Calculated properties

the study of adsorption in HSE06+D4 (starting from r2SCAN's structures) gives the (010) surface of AgGeSiP3 (space group Cm) an E$_{ads}$(O) from HSE06+D4 of -0.03 eV.
the study of adsorption in HSE06+D4 (starting from r2SCAN's structures) gives the (2$\bar{1}$$\bar{1}$4) surface plane of V$_6$C$_5$ (vanadium carbide) (space group P3$_1$12) an E$_{ads}$(O) from HSE06+D4 of -0.86 eV.
the study of adsorption in HSE06+D4 (starting from r2SCAN+rVV10's structures) predicts that the (120) surface plane of Ga$_3$SiCN$_3$ (space group Pmn2$_1$) has an E$_{ads}$(O) from HSE06+D4 of 0.05 eV, an E$_{ads}$(S) from HSE06+D4 of -1.40 eV and an E$_{ads}$(O) − E$_{ads}$(S) (HSE06+D4) of 1.456 eV.
the study of adsorption in HSE06+D4 (starting from r2SCAN's structures) predicts that the (112) surface plane of intermetallic LaPt$_2$Al$_2$ (space group P4/nmm) has an E$_{ads}$(O) from HSE06+D4 of -2.09 eV.
the study of adsorption in HSE06+D4 (starting from r2SCAN's structures) gives the (110) surface plane of intermetallic Nb$_3$Mo (space group Fm$\bar{3}$m) an E$_{ads}$(O) from HSE06+D4 of -2.35 eV.
the study of adsorption in HSE06+D4 (starting from r2SCAN's structures) gives the (10-1) surface of HfTa5C6 (space group C2/m) an E$_{ads}$(O) from HSE06+D4 of 0.01 eV.
the study of adsorption in HSE06+D4 (starting from r2SCAN+rVV10's structures) predicts that the (010) surface of MgHg2Se3 (space group Imm2) has an E$_{ads}$(O) from HSE06+D4 of 1.92 eV, an E$_{ads}$(S) from HSE06+D4 of 0.88 eV and an E$_{ads}$(O) − E$_{ads}$(S) (HSE06+D4) of 1.045 eV.
the study of adsorption in HSE06+D4 (starting from r2SCAN's structures) predicts that the (110) surface of Ti2NbMo2 (space group I4/mmm) has an E$_{ads}$(O) from HSE06+D4 of -2.871 eV.
the study of adsorption in HSE06+D4 (starting from r2SCAN+rVV10's structures) predicts that the (0001) surface of InSnTe (space group R-3m) has an E$_{ads}$(O) from HSE06+D4 of 2.14 eV, an E$_{ads}$(S) from HSE06+D4 of 0.99 eV and an E$_{ads}$(O) − E$_{ads}$(S) (HSE06+D4) of 1.147 eV.
the study of adsorption in HSE06+D4 (starting from r2SCAN's structures) predicts that the (001) surface plane of ZrVSi (zirconium vanadium silicide) (space group P4/nmm) (slab: large) has an E$_{ads}$(O) from HSE06+D4 of -1.787 eV.
the study of adsorption in HSE06+D4 (starting from r2SCAN's structures) gives the (10$\bar{1}$2) surface plane of omega-WB$_2$ an E$_{ads}$(O) from HSE06+D4 of -1.52 eV.
the study of adsorption in HSE06+D4 (starting from r2SCAN+rVV10's structures) gives the (100) surface of Cu2CdSnSe2S2 (space group C2) (slab: large) an E$_{ads}$(O) from HSE06+D4 of 2.53 eV, an E$_{ads}$(S) from HSE06+D4 of 1.11 eV and an E$_{ads}$(O) − E$_{ads}$(S) (HSE06+D4) of 1.426 eV.
the study of adsorption in HSE06+D4 (starting from r2SCAN's structures) predicts that the (001) surface plane of CuGa$_2$AsS$_2$ (space group I$\bar{4}$m2) has an E$_{ads}$(O) from HSE06+D4 of 2.03 eV, an E$_{ads}$(S) from HSE06+D4 of 1.07 eV and an E$_{ads}$(O) − E$_{ads}$(S) (HSE06+D4) of 0.956 eV.
the study of adsorption in HSE06+D4 (starting from r2SCAN's structures) predicts that the (110) surface plane of chalcopyrite MgGeP$_2$ has an E$_{ads}$(O) from HSE06+D4 of -0.22 eV, an E$_{ads}$(S) from HSE06+D4 of -0.77 eV and an E$_{ads}$(O) − E$_{ads}$(S) (HSE06+D4) of 0.559 eV.
the study of adsorption in HSE06+D4 (starting from r2SCAN's structures) gives the (10-2) surface of Ta6W3Re (space group P21/m) an E$_{ads}$(O) from HSE06+D4 of -2.64 eV.
the study of adsorption in HSE06+D4 (starting from r2SCAN+rVV10's structures) predicts that the (110) surface plane of ZnTe (zinc telluride) has an E$_{ads}$(O) from HSE06+D4 of 2.09 eV, an E$_{ads}$(S) from HSE06+D4 of 0.61 eV and an E$_{ads}$(O) − E$_{ads}$(S) (HSE06+D4) of 1.477 eV.